orthorhombic WMo3S8 in Pmm2, +0.75% biaxial strain in the (010) plane by rev-vdW-DF2 => hole mass (harmonic mean over directions) 0.720 m_e, energy relative to the unstrained cell 1.541 meV/atom, mean in-plane stress, positive in tension 2.032 GPa
PbSiC2 in P3m1 by LDA => mean electron effective mass 0.32 m_e
trigonal Ge2Si5C5 in P3m1, at 1 GPa by rev-vdW-DF2 (remark: doubtful: this method may have relaxed the cell to another structure than the given one) => volume 13 Å³/atom
rock-salt KF, at 8 GPa by MS2 (remark: doubtful) => hole mass (harmonic mean over directions) 2.387 m_e
hexagonal Ti3Fe3Sn2 in P-6m2, on the lattice of Mn3Fe3Sn2 by PBEsol => net magnetic moment 0.3 μB/atom
rhombohedral In3Ga2As2Sb3 in R3m by PBE => formation energy -0.1 eV/atom
rhombohedral Mg2CdZn5O8 in R3m by PBE => lattice constant a 3.297 Å, lattice constant c 65.31 Å, density 4.990 g/cm³, mean distance to the nearest neighbour 2.002 Å, shortest distance from Mg to its first shell of neighbours 1.987 Å, longest distance from Mg to its first shell of neighbours 2.014 Å
SrLaCuO4 in I4mm by HSEsol => calculated band gap 0.0 eV
BiTaSe4 in Cm, on the lattice of BiVSe4 by SCAN => density of states within about 0.2 eV of the Fermi level 0.254 states/eV per atom
orthorhombic ZrNb3Si4 in Pmm2 by PBE => density 6.089 g/cm³, mean distance to the nearest neighbour 2.626 Å, lattice constant a 3.626 Å, lattice constant b 7.633 Å, lattice constant c 4.752 Å, mean distance from the Nb site to its first shell of neighbours 2.866 Å
cubic SrHfO3 by SevenNet-0 (machine-learned potential) => volume 14 Å³/atom
h-BN, +1.5% biaxial strain in the (0001) plane by rev-vdW-DF2 => strain normal to the (0001) plane 0.235 %